First-principles data

When the (001) surface of IrNi3B2 (C2/m) (12.0 Å film) is calculated with r2SCAN, the γ_surf is 2.27 J m-2.
When the (100) face of Pt₂CuZn intermetallic (I4/mmm, #139) (film 5.9 angstroms in thickness) is calculated with PBEsol, the γ_surf is 2.03 J m-2.
When the (11-20) face of LaPdAuAg intermetallic (R3m, #160) (film 11.5 angstroms in thickness) is calculated with r2SCAN, the γ_surf is 1.04 J m-2.
We ran PBEsol+U on the (101) face of copper zinc bromide Cu₂ZnBr₄ (I-42m, #121) (film 14.9 angstroms in thickness) (remark: doubtful: it includes the strain energy of another functional's geometry) and found that its γ_surf is 0.11 J m-2.
We ran PET-OMat-S (machine-learned potential) on the (11-20) surface of Al2B2P3Sb (R3m) (3.7 Å film) and found that its γ_surf is 0.55 J m-2.
We ran r2SCAN on the (001) face of Au₆CuAl₂ intermetallic (Fmmm, #69) (film 12.4 angstroms in thickness) and found that its γ_surf is 1.07 J m-2.
When the (11-20) surface of BaPdO3 (P63mc) (8.5 Å film) is calculated with SevenNet-0 (machine-learned potential), the γ_surf is 0.65 J m-2.
When the (100) face of CoCu₃Al₅ intermetallic (I-4m2, #119) (film 6.0 angstroms in thickness) is calculated with HSE06 (remark: doubtful: it includes the strain energy of another functional's geometry), the γ_surf is 1.07 J m-2.
When the (100) surface of HfNiGe (Pnma) (12.9 Å film) is calculated with PBEsol, the γ_surf is 2.49 J m-2.
We ran HISS on the SrAgTeF(100) surface (P4/nmm, #129) (film 8.6 angstroms in thickness) (remark: doubtful: it includes the strain energy of another functional's geometry) and found that its γ_surf is 0.53 J m-2.
We ran PBEsol on the (110) face of cobalt gallium germanide Co₅Ga₄Ge (P4/mmm, #123) (film 8.0 angstroms in thickness) and found that its γ_surf is 1.47 J m-2.
When the Au₂GeSb(100) surface (Pmmn, #59) (film 12.5 angstroms in thickness) is calculated with HSE06 (remark: doubtful: it includes the strain energy of another functional's geometry), the γ_surf is 0.60 J m-2.
We ran r2SCAN on the (100) face of Mg₃Ag₃Zn₂ intermetallic (Immm, #71) (film 5.0 angstroms in thickness) and found that its γ_surf is 1.09 J m-2.
When the (010) surface of MgCd2O3 (Cc) (5.2 Å film) is calculated with r2SCAN, the γ_surf is 1.17 J m-2.
We ran HSE06 on the Sr₅N₂S₂(100) surface (C2/m, #12) (film 11.3 angstroms in thickness) and found that its γ_surf is 0.41 J m-2.
When the (100) surface of Ti3Pt2NiSi3 (Imm2) (8.1 Å film) is calculated with r2SCAN, the γ_surf is 2.33 J m-2.